Computed values

formula; case; functional; remark; energy of the saddle point relative to the starting site, without zero-point energy [eV]
inward diffusion of H at the Al-terminated Al3Ta(110) surface; 1.4 H atoms/nm², from its most stable site up to 2.15 Å deep to that 2.15 to 5 Å deep; r²SCAN+rVV10 on rescaled rev-vdW-DF2 geometries; "not checked against measurements; a lower minimum on the outer side makes the barrier from there higher; not the effective barrier, as the route passes a lower minimum that would trap the atom"; 0.38
B in-diffusion at Al/Co-terminated CoAl(110); 1.5 B/nm², most stable site at depth ≤ 2.15 Å → most stable site at 2.15–4.3 Å depth; rev-vdW-DF2; "not checked against measurements; run without spin, though it may be magnetic; a host atom moved far off its site; not the effective barrier, as the route passes a lower minimum that would trap the atom"; 2.53
inward diffusion of F at hexagonal MoSi2(10-11) terminated by Si; weakest-bound of 4 F adatoms per supercell (5.6 atoms/nm²), from its preferred subsurface site in the top 2.15 Å to its preferred site 2.15 to 4.3 Å below the surface, others still adsorbed; BEEF-vdW on rescaled rev-vdW-DF2 geometries; "not checked against measurements; metastable, as a structure with a displaced host atom lies lower; the saddle leads to a state with a displaced host atom; not the effective barrier, as the route passes a lower minimum that would trap the atom"; 0.42
outward migration of carbon at the Ni/Si-terminated (010) surface of NiSi; axes b < a < c, 1.7 C atoms/nm², from its most stable site 2.15 to 4.3 Å deep to that up to 2.15 Å deep; rev-vdW-DF2; "not checked against measurements; metastable, as a structure with a displaced host atom lies lower; the saddle leads to a state with a displaced host atom; not the effective barrier, as the route passes a lower minimum that would trap the atom"; 0.43